Task: estimate the rev-vdW-DF2 result for CH2OH on Mo(321) precovered with 1.2 ethylbenzene molecules per nm² (1.67 nm² cell, PhEt: ethylbenzene).
Answer: shortest bond from adsorbate C to surface Mo 2.35 Å, shortest bond from adsorbate O to surface Mo 2.22 Å, longest C-H bond length within the adsorbate 1.11 Å, C-O bond length within the adsorbate 1.48 Å and O-H bond length within the adsorbate 1.00 Å